diamond cubic silicon [Fd-3m], interstitial O atom next to a substitutional S dopant, charge +2, Cs symmetry, atom: the defect's O, with 2 Si as neighbours by r²SCAN => ωE (stiffest axis, all other atoms clamped) 993 cm-1, second-highest vibrational wavenumber from the single-atom partial Hessian (all other atoms frozen) 279 cm-1, lowest principal Einstein frequency of the atom with the rest of the lattice held fixed 164 cm-1
4H-silicon carbide, Si-on-C antisite defect, 4H polytype, charge 0, C3v symmetry, atom: the defect's Si, with 4 Si as neighbours by r²SCAN => ωE (stiffest axis, all other atoms clamped) 529 cm-1, second-highest vibrational wavenumber from the single-atom partial Hessian (all other atoms frozen) 520 cm-1, lowest principal Einstein frequency of the atom with the rest of the lattice held fixed 519 cm-1
alpha-aluminum oxide [R-3c], interstitial H atom next to a Si substitutional on Al, charge 0, C1 symmetry, atom: the defect's H, with 1 Si as neighbours by r²SCAN (remark: the structure may be metastable in r2SCAN) => ωE (stiffest axis, all other atoms clamped) 2727 cm-1, second-highest vibrational wavenumber from the single-atom partial Hessian (all other atoms frozen) 1124 cm-1, lowest principal Einstein frequency of the atom with the rest of the lattice held fixed 1093 cm-1
α-quartz SiO2 [P3221], interstitial F, charge -1, C1 symmetry, atom: the defect's F, with 1 Si as neighbours by PBEsol at r²SCAN's lattice => ωE (stiffest axis, all other atoms clamped) 525 cm-1
monoclinic IGZO (InGaZnO4) [P2/m], interstitial H atom next to a vacancy on the In sublattice, Ga and Zn ordered in rows, charge -2, Cs symmetry, atom: the defect's H, with 1 O as neighbours by r²SCAN => ωE (stiffest axis, all other atoms clamped) 3485 cm-1, second-highest vibrational wavenumber from the single-atom partial Hessian (all other atoms frozen) 805 cm-1, lowest principal Einstein frequency of the atom with the rest of the lattice held fixed 795 cm-1
monoclinic HfO2 [P21/c], C on O's site next to Mg on Hf's site, charge -2, at a 3-fold site of O, C1 symmetry, atom: the defect's C, with 1 O and 3 Hf as neighbours by r²SCAN => ωE (stiffest axis, all other atoms clamped) 752 cm-1, second-highest vibrational wavenumber from the single-atom partial Hessian (all other atoms frozen) 493 cm-1, lowest principal Einstein frequency of the atom with the rest of the lattice held fixed 443 cm-1
beta-Si3N4 [P63/m], O on N's site next to interstitial O, charge 0, Cs symmetry, atom: the defect's O with the longer distance to its nearest Si, with 2 Si as neighbours by PBEsol at r²SCAN's lattice => ωE (stiffest axis, all other atoms clamped) 848 cm-1
wurtzite gallium(III) nitride [P63mc], interstitial N, charge +2, C1 but nearly Cs symmetry, atom: the defect's N, with 1 N and 2 Ga as neighbours by r²SCAN => ωE (stiffest axis, all other atoms clamped) 1284 cm-1, second-highest vibrational wavenumber from the single-atom partial Hessian (all other atoms frozen) 385 cm-1, lowest principal Einstein frequency of the atom with the rest of the lattice held fixed 198 cm-1
monoclinic HZO (HfZrO4) [Pc], interstitial H atom next to a Si substitutional on Hf, polar orthorhombic phase, Hf and Zr in alternate (001) planes, charge -1, C1 symmetry, atom: the defect's Si, with 1 H and 3 O as neighbours by r²SCAN => ωE (stiffest axis, all other atoms clamped) 679 cm-1, second-highest vibrational wavenumber from the single-atom partial Hessian (all other atoms frozen) 617 cm-1, lowest principal Einstein frequency of the atom with the rest of the lattice held fixed 577 cm-1
tetragonal hafnium orthosilicate (HfSiO4) [I41/amd], P substitutional on Si next to an Al substitutional on Si, charge 0, Cs symmetry, atom: the defect's P, with 4 O as neighbours by r²SCAN => ωE (stiffest axis, all other atoms clamped) 808 cm-1, second-highest vibrational wavenumber from the single-atom partial Hessian (all other atoms frozen) 709 cm-1, lowest principal Einstein frequency of the atom with the rest of the lattice held fixed 700 cm-1
bixbyite indium(III) oxide, Li substitutional on In, charge -2, C2 symmetry, atom: the defect's Li, with 6 O as neighbours by PBEsol at r²SCAN's lattice => ωE (stiffest axis, all other atoms clamped) 305 cm-1